Calculations on an N atom (bonded to 2 C and Hf, and to Ga of the surface; N-C 1.47 to 1.48 Å, N-Hf 2.52 Å, N-surface Ga 1.94 Å; one of 2 alike) of intact adsorbed Hf(NMe2)4 on β-Ga2O3 (010) surface without adsorbates (coverage 0.73 × 10¹⁴ cm⁻²) with r2SCAN ΔSCF on r2SCAN+rVV10 geometries (remark: its lab check passed, but had no case like this; the surface is metastable, as it has a lower form; partly dissociated, with a bond stretched by over 18%; a bond of the surface opens) yield a BE(N 1s) relative to E_vac of the surface prior to adsorption (single-line experimental calibration) of 404.41 eV. With LAK on r2SCAN geometries, we obtain for an O atom (bonded to 2 In and 1 Ga; 3.36 Å from the defect) at an O vacancy (charge +2; the missing O was bonded to 3 In and 1 Ga; nearest metals In at 2.3 Å, Ga at 2.4 Å, In at 2.6 Å, In at 2.8 Å and In at 3.8 Å) in amorphous oxide of In and Ga in the atomic ratio 1:1 (remark: such values missed their lab check; a learned potential made the glass) a ¹⁷O NMR quadrupolar coupling parameter C_Q of 3.11 MHz. With DD-PBE0 on HSE06 geometries, we obtain for a Mn atom occupying a Sn lattice site in cassiterite (tin dioxide) (charge -1, spin 2, about C2h symmetry, nucleus: Sn with 6 O at 2.06 to 2.10 Å, 3.66 Å from the atom with the most spin, mean of 2 alike) a N↑ − N↓ in the atom's Voronoi cell of 0.002 electrons. Calculations on an O atom (bonded to 2 In and 1 Zn at 1.88 to 2.09 Å) in amorphous In-Ga-Zn oxide (In:Ga:Zn = 2:1:3) (defect-free, quenched sample 4) with LAK on r2SCAN geometries (remark: such values missed their lab check; a learned potential made the glass) yield a ¹⁷O NMR quadrupolar coupling parameter C_Q of 4.97 MHz. With r²SCAN, we obtain for Rh_i migration in cubic niobium in Im-3m (remark: not checked against measurements; activation energies built on it missed their lab check) an activation energy for migration in three dimensions of 0.10 eV. Calculations on the Mg-Si pair (Mg_Al–Si_Al) in corundum (alumina) (charge 0, atom: Si with 6 O at 1.80 to 1.84 Å, part of the defect) with r2SCAN ΔSCF (remark: such values missed their lab check; the frozen core may make Si's shifts 10 to 20% too large) yield a Si 2p core-level binding energy shift relative to substitutional Si on the Al site in charge state +1 of -0.52 eV, an initial-state term of ΔEB(Si 2p) (reference: Si on the Al site, defect charge +1) of -0.51 eV and a Si 2p XPS shift due to final-state effects (referenced to silicon substituting for aluminum in the +1 charge state) of -0.01 eV. Calculations on the gas-phase proton-transfer reaction GaH2F + H2 → GaH3 + HF with transition-state theory with Eckart tunneling on PW6B95-D3(BJ)//ωB97X-D3(BJ) (remark: the same calculation in ωB97M-V missed its lab check on rates) yield a decadic logarithm of the reaction rate constant in cm³ per molecule per second at 100 °C in the high-pressure limit of -26.3, a decadic logarithm of the reaction rate constant in cm³ per molecule per second at 200 °C in the high-pressure limit of -23.3, a decadic logarithm of the reaction rate constant in cm³ per molecule per second at 300 °C in the high-pressure limit of -21.3 and a decadic logarithm of the reaction rate constant in cm³ per molecule per second at 400 °C in the high-pressure limit of -19.9. Calculations on a short-circuited IrO2(100)/Hf0.5Zr0.5O2(001)/IrO2(100) capacitor with a polar Pca2_1 film and O-terminated electrodes (8 cation planes thick, ordered alloy, rutile IrO2 strained to fit the film, abrupt single-domain model, polarization counted from cubic fluorite, with 1/2 N added for each outermost cation at its top interface) with PBEsol on r2SCAN+rVV10 geometries (remark: not checked against measurements; an electrode reconstructed) yield a ΔΦBn (mean of top and bottom interfaces, up minus down polarization) of 0.80 eV and an energy asymmetry between the polar states, E(Pup) − E(P_down) of -0.23 J m-2. With HISS, we obtain for the Te self-interstitial in cadmium telluride (M_tot = 0 μ_B at q = +2, M_tot = 1 μ_B at q = +1) (remark: the same atoms are lower as another defect; one vibration describes it poorly; from an extrapolated curve; such values missed their lab check) a S (q = +2, from the q = +1 geometry) of 74. With r2SCAN+rVV10//rev-vdW-DF2, we obtain for the reaction MoHF4* + H* → MoF4* + H2* on the Mo(110) surface (remark: the same calculation in rev-vdW-DF2 missed its lab check; only an estimate, as no saddle converged) a reaction barrier referenced to the separately adsorbed reactants of 0.57 eV. Calculations on the O-H pair (O_S–H_i) in 2H-molybdenum disulfide in P6_3/mmc (2H polytype, at the measured lattice, charge 0, Cs symmetry, local vibrational mode: the 2nd highest of 4, a bend or wag of H across its bond to O) with r²SCAN yield a deuterium isotopic shift Δν in the harmonic approximation (D substituted for the defect H) of -187.7 1/cm, a harmonic frequency ratio r = ω(H)/ω(D) for deuterium substitution of the defect's hydrogen of 1.306 and an isotopic shift in harmonic frequency when the defect's ¹⁶O is replaced by ¹⁸O of -5.6 1/cm. With LAK on r2SCAN geometries, we obtain for an O atom (bonded to 4 In; 2.56 Å from the defect) at interstitial H (charge -1; as H on metal; nearest metals Ga at 1.6 Å, In at 2.9 Å, In at 3.1 Å, Zn at 3.2 Å and In at 3.3 Å) in amorphous In-Ga-Zn-O (In:Ga:Zn = 10:1:1) (remark: such values missed their lab check; a learned potential made the glass; the structure isn't a minimum in HSE06; usually not the lowest form at this charge) a ¹⁷O NMR quadrupolar coupling parameter C_Q of -2.69 MHz. Calculations on the reaction HI* → H* + I* on Ir(111) precovered with 1.9 (Cp) per nm² (1.61 nm² cell) with harmonic transition-state theory on rev-vdW-DF2 (remark: this method missed its lab check on clean surfaces' barriers; the layer has a lower arrangement that the search missed; counts from the reactant's rearranged layer; the top may be too high, as its layer is in a higher form than the reactant's; the saddle is mainly another motion than the bond's breaking) yield a log10 kb (s⁻¹ per site, unit coverages) at 300 °C of -4.1. With rev-vdW-DF2, we obtain for the cleavage of SiH3CH3* into SiH2CH3* and H* on the (100) face of Co/Si-terminated CoSi predosed with 3.2 Me-amd per square nanometre (1.56 nm² cell, Me-amd: N,N'-dimethylacetamidinate) (remark: this method missed its lab check on clean surfaces' barriers; the layer has a lower arrangement that the search missed) a saddle-point energy with respect to the gaseous reactant of 0.13 eV. Calculations on the ligand redistribution SiCl(CH3)3(g) + GeH4(g) → SiH(CH3)3(g) + GeH3Cl(g) with ωB97M-V//ωB97X-D3(BJ) yield an Eckart tunneling correction factor for the highest transition state at 100 °C of 1, an Eckart tunneling correction factor for the highest transition state at 200 °C of 1, an Eckart tunneling correction factor for the highest transition state at 300 °C of 1 and an Eckart tunneling correction factor for the highest transition state at 400 °C of 1. Calculations on one impact of a neutral 25 eV Xe atom on free sheet of graphene (incident along the normal, on a line that passes 1.10 Å from C at the top and 1.11 Å from C at the top, slab at 0 K, at the moment of the greatest force on the projectile) with RPBE on r2SCAN geometries (remark: not checked against measurements; one trajectory, not a mean) yield a potential energy V (zero for the slab at rest with the projectile far away) of 9.96 eV. Calculations on intact adsorbed HNEtMe on Ru(0001)-(2×2) with 0.25 ML of O in hcp sites (coverage 0.99 × 10¹⁴ cm⁻²) with r2SCAN on r2SCAN+rVV10 geometries yield a work function of the adsorbate-covered surface of 4.12 eV. Calculations on N on O's site next to a vacancy of O in cubic Sc2O3 in Ia-3 (charge -1, C1 symmetry, atom: the defect's N, with 4 Sc as neighbours) with r²SCAN yield an on-site IFC along the stiffest principal axis (rest of the lattice fixed) of 21.2 eV/Å², an on-site IFC (intermediate axis, other atoms fixed) of 14.4 eV/Å² and an on-site force constant along the softest direction (all other atoms fixed) of 12.0 eV/Å². Calculations on an ordered monolayer of the amine C8H19N (R-NH2 → RNH2*, R = octyl) on pristine (100) face of MgO (3.25 molecules/nm², 2 per cell) with r2SCAN+rVV10 on rev-vdW-DF2 geometries (remark: not checked against measurements) yield an average reaction energy per adsorbate (uncoated surface and gas as reference, negative = favourable) of -1.27 eV. Calculations on a surface N atom (bonded to 2 Si, and to W of the adsorbate; level with the adsorbate-free surface's top heavy atom; one of 2 alike) beside reacted WF6 (split into F4W (on N) and 2 × F (on Si)) on β-Si3N4 (10-10) surface without adsorbates (coverage 0.76 × 10¹⁴ cm⁻²) with r2SCAN ΔSCF on r2SCAN+rVV10 geometries (remark: its lab check passed, but had no case like this; other products may be lower) yield an initial-state contribution to the N 1s core-level shift relative to the substrate peak of -0.22 eV. Calculations on cyclo[C(CH3)CHCCHCH] adsorbed on Al-terminated D0₂₃-ZrAl3(110) with r2SCAN+rVV10//rev-vdW-DF2 (remark: the same calculation in rev-vdW-DF2 missed its lab check) yield an energy of formation from CH4(g) and H2(g) of 6.73 eV. Calculations on an O atom (bonded to 3 In; to 4 In without the defect; 3.91 Å from the defect) at an O vacancy holding two H (charge +2; as one H on metal and a hydroxyl; the missing O was bonded to 2 In and 2 Zn; nearest metals Zn at 1.9 Å, In at 2.1 Å, Zn at 2.6 Å, In at 3.0 Å and In at 3.6 Å) in amorphous oxide of In and Zn in the atomic ratio 1:1 with HSE06 on r2SCAN geometries (remark: such values missed their lab check; a learned potential made the glass) yield a ¹⁷O NMR quadrupolar coupling parameter C_Q of 4.64 MHz. Calculations on an O atom (bonded to 4 In; 3.38 Å from the defect) at interstitial H (charge +1; as a hydroxyl; nearest metals In at 2.4 Å, In at 2.6 Å, In at 2.7 Å, Ga at 2.8 Å and Ga at 2.8 Å) in amorphous In-Ga-Zn-O (In:Ga:Zn = 4:1:1) with r²SCAN (remark: not checked against measurements; a learned potential made the glass; includes a lasting rearrangement of the glass; without the cell's charged background, about 0.2 eV higher per unit of positive charge; with the core hole its sign may differ) yield an O 1s XPS binding energy shift (initial-state approximation) referenced to the mean of all O sites in the defect-free film of 0.02 eV and an O 1s binding energy shift in the initial-state approximation, relative to the same atom without the defect of 0.28 eV. Calculations on an Os atom occupying a Ti lattice site in hexagonal titanium silicon carbide in P6_3/mmc (most stable of the symmetry-inequivalent sites) with r²SCAN yield a Bader charge on Os of -0.08 e, a magnetic moment on the Os atom of 0 μ_B, a relaxation volume ΔV_rel of -4.3 Å³, a shortest osmium-carbon distance of 2.13 Å and a shortest osmium-silicon distance of 2.56 Å.